Simulation summary

| crystal | space group | method | calculated least direct gap [eV] |
|---|---|---|---|
| Mg$_{2}$ZnS$_{3}$ (magnesium zinc sulfide) | Cmc2$_{1}$, #36 | HSE06 | 4.24 |